Computed values

HSE06 run on (100) Cd2Zn3S3Se2 surface (Imm2), 4.0 Å film finished: calculated E_gap = 3.2 eV
HSE06 run on Zn8S4Se3Te (Pmm2), neutral Se vacancy (site 2 of 2), 32-atom cell, from the pure elements finished: formation enthalpy = 3.7 eV
HSE06+D3(BJ) run on Hf2TaS2Se4 (P3m1), neutral Ta vacancy, 36-atom cell finished: density of states N(E) averaged over approximately EF ± 0.4 eV = 0.128 states/eV per atom
PBEsol run on La4Zn4SiGe3 (C2) finished: average distance between Si and its 3 nearest neighbours = 2.418 Å, average distance between Ge and its 3 nearest neighbours = 2.465 Å
PBEsol run on hafnium zirconium nitride Hf5ZrN5 (C2/m), neutral V_Hf defect (site 1 of 3), 44-atom cell finished: density of states N(E) averaged over approximately EF ± 0.4 eV = 0.323 states/eV per atom
r2SCAN run on Ga4Al4NP7 (P1), Zn_Ga defect (site 1 of 4), 1 in 8 finished: a-axis lattice constant = 3.770 Å, lattice parameter b = 6.531 Å, lattice parameter c = 12.58 Å, average nearest-neighbor distance at the 4-coordinate dopant site = 2.339 Å, change in cell volume per atom = -0.191 %
SCAN+rVV10 run on (001) CoAsTe surface (P2_13), 8.9 Å film finished: VBM depth below vacuum = 5.0 eV
r2SCAN+rVV10 run on ordered Mg0.5Zn0.5O (P-42_1m), neutral Zn_Mg defect (site 2 of 2), 32-atom cell, from the pure elements finished: formation enthalpy = 2.4 eV
r2SCAN run on Pt2Au (I4/mmm) finished: mean atomic volume = 16 Å³/atom
r2SCAN run on Sr2NiSi3 (Pmm2), Fe substituting for Ni, 1 in 4 finished: substitutional energy = 1.1 eV
OFR2 run on intermetallic La2AgCu3Al4 (P-4m2) finished: density of states N(E) averaged over approximately EF ± 0.4 eV = 0.633 states/eV per atom
PBEsol run on nickel(IV) oxide (NiO2), Cl_O defect in a sheet, 1 in 24 finished: substitutional energy = 1.0 eV
r2SCAN run on intermetallic CaMg8Al4 (C2/m), neutral Mg_i defect, 26-atom cell finished: density of states N(E) averaged over approximately EF ± 0.4 eV = 0.369 states/eV per atom
r2SCAN run on gallium aluminum nitride Ga2Al5N7 (Imm2), As_N defect (site 1 of 4), 14.3% As finished: a-axis lattice constant = 3.178 Å, lattice parameter b = 23.17 Å, lattice parameter c = 4.510 Å, average nearest-neighbor distance at the 4-coordinate dopant site = 2.384 Å, change in cell volume per atom = 10.93 %
rVV10 run on (101) intermetallic CaY2Au3 surface (P4/mmm), 10.1 Å film finished: density of states N(E) averaged over approximately EF ± 0.2 eV = 0.781 states/eV per atom
r2SCAN run on intermetallic NiPt (Pmc2_1), Cu_Ni defect (next to 6 Ni and 6 Pt), 1 in 12 finished: a-axis lattice constant = 3.777 Å, lattice parameter b = 7.938 Å, lattice parameter c = 5.299 Å, average nearest-neighbor distance at the 12-coordinate dopant site = 2.632 Å, change in cell volume per atom = 0.271 %
r2SCAN+rVV10 run on CuPbAsO4 (P-1) finished: calculated largest gap near EF = 2.197 eV, calculated energy gap between occupied and unoccupied states = 2.197 eV
r2SCAN run on Mo4Cr3 (I4/mmm), W substituting for Cr (8-fold site), 1 in 15 finished: a-axis lattice constant = 3.042 Å, lattice parameter c = 21.24 Å, average nearest-neighbor distance at the 8-coordinate dopant site = 2.657 Å, change in cell volume per atom = 1.018 %
PBEsol+D3 run on silver mercury aluminum selenide AgHg2AlSe4 (I-42m), (100) slab, 15.0 Å film (remark: doubtful: it includes the strain energy of another functional's geometry) finished: specific surface energy = 0.6 J m-2
PBEsol run on NbCu2Zn3 (P4/mmm), Sn substituting for Zn (14-fold site), 1 in 12 finished: substitutional energy = 0.5 eV
r2SCAN run on CdCu11As4S12Se4 (Cm) finished: a-axis lattice constant = 13.09 Å, lattice parameter b = 15.28 Å, lattice parameter c = 7.664 Å
r2SCAN run on Hf4AuZn3 (Pmm2), Ti substituting for Hf (next to 2 Au, 6 Hf and 5 Zn), 1 in 16 finished: a-axis lattice constant = 3.285 Å, lattice parameter b = 4.144 Å, lattice parameter c = 10.78 Å, average nearest-neighbor distance at the 13-coordinate dopant site = 3.004 Å, change in cell volume per atom = -0.775 %
PBEsol run on (11-20) intermetallic PtNi6 surface (R-3m), 6.4 Å film finished: mean nearest-neighbour distance = 2.372 Å, vertical distance between the film's topmost and bottommost nuclei = 5.434 Å, shortest interatomic distance = 2.320 Å
HISS run on rubidium yttrium scandium sulfide Rb2YScS4 (P-3m1), (11-20) slab, 3.9 Å film finished: calculated lowest direct bandgap = 4.295 eV